Formula, Space group, System, Theory, Remark, Result
β-Y2Si2O7, C2/m, "W substituting for Si, 1 in 6", optB88-vdW, -, net spin moment of the cell 2 μB; largest spin moment on one atom 1.369 μB
Ni2Cu3AlIn4, "Cm, no. 8", -, r²SCAN, -, density 8.293 g/cm³; mean distance to the nearest neighbour 2.570 Å; lattice constant a 12.55 Å; lattice constant b 4.232 Å; lattice constant c 7.253 Å; β of the conventional cell 124.3 °
Ti2MnFe(110) surface, "Fm-3m, no. 225", film thickness 8.3 Å, PET-OMat-S (machine-learned potential), -, surface energy 2.4 J/m²
Ta2Nb7, "C2/m, no. 12", -, PBEsol, without LO-TO splitting, highest zone-center phonon frequency 203 cm⁻¹
Fe2CoNi3, "Cmmm, no. 65", -, MEAM (force field), -, bulk modulus 191 GPa
CeCu2In, Fm-3m, "(110) surface, 4.7 Å film", r²SCAN, doubtful, work function 2.9 eV
β-CoAl, -, "copper substituting for cobalt, 1 out of 16", AM05, doubtful: it includes the strain energy of another functional's geometry, substitution energy 1.1 eV
Mg5Au4Ge(110) surface, "P4/mmm, no. 123", film thickness 9.2 Å, HSE06, -, work function 4.0 eV
L12 VCo3, -, "palladium substituting for vanadium, 1 out of 8", HISS, -, density of states within about 0.4 eV of the Fermi level 0.358 states/eV per atom
Cs2NbSBr5, "I4mm, no. 107", "neutral bromine vacancy (site 1 of 2), periodic cell with 36 atoms", LDA, "doubtful: the moment doesn't fit the electron count, so bands are partly filled on this k-mesh", calculated widest gap near the Fermi level 1.373 eV; calculated gap between filled and empty levels 0.000 eV
SrPdAg4, "F-43m, no. 216", "neutral oxygen interstitial, periodic cell with 24 atoms", SOGGA, -, density of states within about 0.4 eV of the Fermi level 0.304 states/eV per atom
Zr3SnN, Cmcm, "Al substituting for Sn, 1 in 6", r2SCAN+SOC, doubtful: it includes the strain energy of another functional's geometry, substitution energy 0.2 eV
PtPdV6SiGe3, "Pm, no. 6", -, HSE06, -, density of states within about 0.4 eV of the Fermi level 0.441 states/eV per atom
rhombohedral LaCuO3, -, "germanium substituting for copper, 1 out of 8", HSE06, doubtful: it includes the strain energy of another functional's geometry, substitution energy -4.9 eV
MgSnO2, "Pmm2, no. 25", -, MACE-MPA-0 (machine-learned potential), doubtful: it includes the strain energy of another functional's geometry, formation energy -1.9 eV per atom
NbPt2Al5, "Fmmm, no. 69", -, PBEsol, -, calculated band gap 0.0 eV
Ba2TiSnO6, "Fm-3m, no. 225", -, r²SCAN, -, calculated band gap 3.4 eV
Pb4SnS5, C2/m, "As substituting for S (next to 5 Pb and 1 Sn), 1 in 15", HSE06, doubtful, substitution energy 1.5 eV
AuAg2S2, "I4/mmm, no. 139", -, r²SCAN, -, calculated band gap 0.0 eV
InAl5N5P, "Cm, no. 8", "neutral nitrogen vacancy (site 2 of 5), 36-atom cell, μi = μi(pure element)", r2SCAN+SOC, -, formation energy 5.0 eV
VTe4, -, "tin substituting for vanadium in a sheet, 1 out of 4", r²SCAN, "doubtful: the moment doesn't fit the electron count, so bands are partly filled on this k-mesh", net spin moment of the cell 4.031 μB; largest spin moment on one atom 2.124 μB
La2Pd5Pt3Al6, "Pm, no. 6", -, r²SCAN, -, density 9.131 g/cm³; mean distance to the nearest neighbour 2.621 Å; lattice constant a 7.406 Å; lattice constant b 4.277 Å; lattice constant c 9.269 Å; β of the conventional cell 105.4 °
Ta2WMo2(010) surface, "Fmm2, no. 42", film thickness 6.8 Å, EAM (force field), -, surface energy 2.2 J/m²
PtBiSe, "P213, no. 198", "tungsten substituting for bismuth, 1 out of 8", r2SCAN-L, doubtful: it includes the strain energy of another functional's geometry, substitution energy 2.5 eV